First-principles data

otherwise H-covered Si(001)-2×1 with unrebonded SB steps, reaction SiCl3* + H* → SiCl2* + HCl(g) (elimination from an adsorbed fragment; the group's Cl leaves with the other site's H) at two neighbouring atoms of a step's edge (Si-SiCl3 and Si-H), 4.73 nm² cell by r2SCAN+rVV10 (remark: not checked against measurements) → reaction energy to separated products at the most favorable site found 2.34 eV
bare TiN(100), reaction ZnEt* → Zn* + Et* (further dissociation; following ZnEt2 → ZnEt* + Et*; the grafted Zn is bonded to one N of the surface), 1.16 nm² cell by rev-vdW-DF2//r2SCAN+rVV10 (remark: not checked against measurements; its electronic state is in doubt; the initial surface has a lower form) → reaction energy -0.22 eV
PtF6* + Al* → PtF5* + AlF* step on the (111) surface of Pt by optB88-vdW//rev-vdW-DF2 (remark: this method puts whole depositions too far uphill) → energy change of the surface reaction, each species adsorbed on its own -3.11 eV
Ge(100)-2×1 with the dangling bond of every dimer atom saturated by one I, etch step (*Ge)2(*GeI)GeI + F2(g) → (*Ge)2GeIF + *GeIF (F2 breaking the Ge-Ge dimer bond), cell area 1.28 nm² by rev-vdW-DF2//r2SCAN+rVV10 (remark: not checked against measurements) → product energy minus the sum of the isolated reactant energies -5.03 eV, relative energy of the product at the best site found (separated reactants as zero) -5.11 eV
reaction Ti(CH3)(Cp)* → Ti(CH3)* + (Cp)* on Si/Ti-terminated C54-TiSi2(131) (axes a < b < c) by r2SCAN+rVV10//rev-vdW-DF2 (remark: this method puts whole depositions too far uphill) → energy change of the surface reaction, each species adsorbed on its own 0.97 eV
N2H4* → NH2NH* + H* on Rh(111) precovered with 11.9 F/nm², supercell area of 1.01 nm² by r2SCAN+rVV10//rev-vdW-DF2 (remark: not checked against measurements; the slab's lower magnetic state isn't used) → energy change of the surface reaction, each species adsorbed on its own 1.26 eV
diamond(111):H, one H on each outermost C, etch step (*C)3CH + O(g) → (*C)3C• + OH(g) (O• taking H), 0.88 nm² supercell by r2SCAN+rVV10 (remark: not checked against measurements; other bonds change too) → E_rxn, isolated reactants to isolated products -0.32 eV, reaction energy from the separated reactants to the adsorbed products, before desorption -4.49 eV, desorption energy of the gaseous reaction product 4.17 eV
amorphous GeSe2, reaction Se-Se + H2S → Se-SH + H-Se of one molecule with one Se-Se bond, at one 2.35 Å bond picked as typical, with the attacked Se bonded to 1 Se and 1 Ge, and the leaving Se to 1 Se and 1 Ge at an angle of 94° to the bond by rev-vdW-DF2 on r2SCAN+rVV10 geometries (remark: the same calculation in r2SCAN+rVV10 missed its lab check on reaction energies; a learned potential made the glass) → reaction energy relative to the gas-phase molecule and the pristine glass (negative = exothermic) -0.02 eV
dissociation of adsorbed CH3OH into adsorbed CH2OH and H on Ru(10-15) with 1.8 preadsorbed Cp ligands per nm², supercell area of 1.69 nm² by r2SCAN+rVV10//rev-vdW-DF2 (remark: not checked against measurements) → energy change of the surface reaction, each species adsorbed on its own -0.40 eV
formation of acac* and O* from CH3C(O)2CHC(CH3)O* on the (100) surface of Ir, acac: acetylacetonate by r2SCAN+rVV10//rev-vdW-DF2 (remark: not checked against measurements) → energy change of the surface reaction, each species adsorbed on its own -0.30 eV
amorphous Si3N4 surface terminated with 4.3 NH2 and 4.3 NH per nm², etch step (*N)2(*NH)Si(OH) + H2O(g) → (*N)(*NH)Si(OH)2 + *NH (H2O breaking the Si-N back bond (to *N), with a neighbouring group of the surface as the proton's relay), site: Si, initial bonds: O 1.64 Å, N 1.71 Å, N 1.79 Å, N 1.86 Å, bond broken: 1.86 Å, cell area: 1.16 nm² by rev-vdW-DF2//r2SCAN+rVV10 (remark: not checked against measurements; its edge-sharing tetrahedra may be unusually reactive; one patch of a glass that a learned potential made; one site of one small amorphous model; the surface is metastable, as it has a lower form) → product energy minus the sum of the isolated reactant energies -1.64 eV
reaction Si3H8* → SiH3SiHSiH3* + H* on Ru/Si-terminated CsCl-type RuSi(110) precovered with 12.3 O per nm², supercell area of 0.97 nm² by RPBE//rev-vdW-DF2 (remark: not checked against measurements; the surface itself rearranges; the layer rearranges into a lower form than its reference; an adsorbed state may be short-lived; it may split as it lands; the layer has a lower arrangement that the search missed; the search may have missed a lower arrangement of the layer; may include a further rebuilding of the surface) → energy change of the surface reaction, each species adsorbed on its own 0.02 eV
ZnF2(110) with one added ZnF2 unit, ligand transfer F* + TiCl4 → Cl* + TiFCl3, which hands Cl to the added Zn atom (originally bonded to 5 F), 1.65 nm² cell by ωB97M-V//r2SCAN+rVV10 (remark: not checked against measurements; the product has a lower form) → ΔE from the most strongly bound state found to the isolated products 1.56 eV
fluorinated α-Al2O3(0001), with 15.3 F per nm², ligand transfer F* + SnCl4 → Cl* + SnFCl3, which hands Cl to a top Al atom (originally bonded to 3 O and 3 F), 1.37 nm² cell by ωB97M-V//r2SCAN+rVV10 (remark: not checked against measurements; a surface atom is also pulled from its site) → reaction energy from the separated reactants to the adsorbed products, before desorption 2.09 eV
the reaction Mo(C6H6)2* + O* → Mo(C6H6)* + cyclo[CH(O)CHCHCHCHCH]* on Mo(321) by RPBE//rev-vdW-DF2 (remark: this method puts whole depositions too far uphill; an adsorbate's ring lies on the surface, and has nearly left its metal) → energy change of the surface reaction, each species adsorbed on its own 0.86 eV
SiH4* → SiH3* + H* step on Si-terminated NiSi2(111) at a PF3 precoverage of 1.7 nm⁻², supercell area of 1.15 nm² by rev-vdW-DF2 (remark: not checked against measurements; an adsorbed state may be short-lived) → energy change of the surface reaction, each species adsorbed on its own -0.80 eV
CH2NH2* → CH2NH* + H* on the Al-terminated NiAl(100) surface by optB88-vdW//rev-vdW-DF2 (remark: not checked against measurements) → energy change of the surface reaction, each species adsorbed on its own -0.55 eV
unpassivated 4H-SiC(11-20), etch step XeF2(g) → F (on 1 Si) + XeF (on 1 C) (XeF2 breaking its Xe-F bond), 1.07 nm² supercell by ωB97M-V//r2SCAN+rVV10 (remark: not checked against measurements) → reaction energy with the separated reactants as the zero of energy -4.14 eV
surface reaction RuCl2(CO)3(ads) + AlH2(ads) → RuCl(CO)3(ads) + AlH2Cl(ads) on Al/Ru-terminated RuAl(110) by RPBE//rev-vdW-DF2 (remark: this method puts whole depositions too far uphill) → energy change of the surface reaction, each species adsorbed on its own -1.57 eV
(110)-oriented GaP with a clean surface, etch step SF4(g) → F (on 1 Ga) + SF3 (on 1 P) (SF4 breaking its S-F bond), 1.25 nm² supercell by HSE06-D3(BJ)//r2SCAN+rVV10 (remark: not checked against measurements) → reaction energy with the separated reactants as the zero of energy -0.85 eV
bare GaAs(111)B surface in its (2×2) phase, reaction Sb(CH3)3(g) → Sb(CH3)2* + CH3* (dissociative adsorption) at two atoms of one trimer (bare As and bare As), 1.66 nm² supercell by HSE06-D3(BJ)//r2SCAN+rVV10 (remark: not checked against measurements; other bonds change too) → reaction energy with the separated reactants as the zero of energy, to the product 0.13 eV
amorphous CaMgSi2O6, reaction Si-O + HF → Si-F + H-O of one molecule with one Si-O bond, at one 1.6 Å bond picked for a low transition state, with the attacked Si bonded to 4 O, and the leaving O to 1 Si and 2 Ca at angles of 94° and 134° to the bond by rev-vdW-DF2 on r2SCAN+rVV10 geometries (remark: the same calculation in r2SCAN+rVV10 missed its lab check on reaction energies; a learned potential made the glass; other bonds change too; the search is unsure in glasses with a metal; the attacked bond doesn't fully break) → reaction energy relative to the gas-phase molecule and the pristine glass (negative = exothermic) -0.40 eV
H loss from SiH4* to give SiH3* and H* on the Si-terminated (10-12) facet of TaSi2 already carrying 11.8 Si adatoms per nm², supercell area of 1.53 nm² by RPBE//rev-vdW-DF2 (remark: not checked against measurements) → energy change of the surface reaction, each species adsorbed on its own -1.26 eV
GaN(0001), with NH2 on three in four of the top Ga atoms and NH3 on the rest, etch step *Ga + *NH2 + HI(g) → *Ga-I + NH3(g) (HI turning NH2 into NH3), 1.05 nm² cell by ωB97M-V//r2SCAN+rVV10 (remark: not checked against measurements; the polar slab has an unscreened field) → reaction energy from the separated reactants to the separated products, at the best site found -0.97 eV, reaction energy from the separated reactants to the adsorbed products, before desorption -0.77 eV
hydroxylated bixbyite Y2O3(111), with 3.1 bridging OH per nm², etch step *Y + *OH + HF(g) + HF(g) → *Y-F + HF(g) + H2O(g) (HF turning OH into H2O, with a second HF as the proton's relay), 1.94 nm² cell by r2SCAN+rVV10 (remark: not checked against measurements) → E_rxn, isolated reactants to isolated products -0.64 eV
LiF(100), ligand transfer F* + Hacac → acac* + HF, which hands acac to a top Li atom (originally bonded to 5 F), 1.18 nm² cell by RPBE//r2SCAN+rVV10 (remark: not checked against measurements; other bonds change too) → reaction energy from the separated reactants to the adsorbed products, before desorption 1.63 eV
reaction Hf(CH3)(NH3)Cp2* → Hf(NH3)Cp2* + CH3* on Hf/N-terminated HfN(100) by rev-vdW-DF2 (remark: this method puts whole depositions too far uphill) → energy change of the surface reaction, each species adsorbed on its own -1.11 eV
fragmentation of surface-bound Mo(NH)(PF3)2 into surface-bound Mo(NH)(PF3) and PF3 on the (001) face of beta-Mo2N terminated by molybdenum and nitrogen by rev-vdW-DF2 (remark: this method puts whole depositions too far uphill) → energy change of the surface reaction, each species adsorbed on its own 0.01 eV
CH2(ads) → CH(ads) + H(ads) on Al/Cu-terminated η2-CuAl(001) in the b < c < a axis setting by RPBE//rev-vdW-DF2 (remark: not checked against measurements) → energy change of the surface reaction, each species adsorbed on its own 0.56 eV
borophosphosilicate glass with three B and two P to 14 Si (modelled as Si28B6P4O75), reaction P-O + HBr → P-Br + H-O of one molecule with one P-O bond, at one 1.56 Å bond picked as typical, with the attacked P bonded to 4 O, and the leaving O to 1 P and 1 Si at an angle of 138° to the bond by r2SCAN+rVV10 (remark: this method missed its lab check on reaction energies; the glass is a bond-switching model) → reaction energy relative to the gas-phase molecule and the pristine glass (negative = exothermic) 0.68 eV
a-LaAlO3, reaction Al-O + CH3OH → Al-OCH3 + H-O of one molecule with one Al-O bond, one typical site, d(Al–O) = 1.75 Å, ∠Al–O–X = 85°, 121° and 126° to this bond, attacked Al coordination 4 O, leaving O coordination 2 Al + 2 La by r2SCAN+rVV10 (remark: this method missed its lab check on reaction energies; a learned potential made the glass; other bonds change too; the search is unsure in glasses with a metal; the attacked bond doesn't fully break) → reaction energy relative to the gas-phase molecule and the pristine glass (negative = exothermic) 2.23 eV
reaction Al(N(CH3)2)I2* → AlI2* + N(CH3)2* on Al/Cu-terminated θ-CuAl2(101) by r2SCAN+rVV10//rev-vdW-DF2 (remark: this method puts whole depositions too far uphill) → energy change of the surface reaction, each species adsorbed on its own 0.37 eV